DFT results

According to M08-HX, Hg$_2$Cd$_3$S$_5$ (space group R3m, rhombohedral) has a calculated energy band gap of 3.4 eV.
According to LDA, Ga$_2$Se$_2$Te (space group I4$_1$md, tetragonal) (remark: doubtful: the result may owe much to the strain of another method's geometry) has a calculated energy band gap of 1.6 eV.
According to PBEsol, YSeF (space group P63mc) has a total (electronic + ionic) dielectric constant of 13.
At the HSE06 level, Sr4N2HCl (space group R-3m) shows an elastic stiffness constant C$_{33}$ of 75.08 GPa, an elastic stiffness constant C$_{44}$ of 25.22 GPa, a Poisson's ratio from the Hill-averaged bulk and shear moduli of 0.230, a longitudinal sound speed in the polycrystalline material of 4.676 km s⁻¹, a transverse acoustic velocity v$_T$ in polycrystalline form of 2.769 km s⁻¹ and a Debye temperature derived from elastic moduli of 328.8 K.